KLaSb (Imm2), under an applied pressure of 6 GPa by r2SCAN meta-GGA => V/N 31 Å3/atom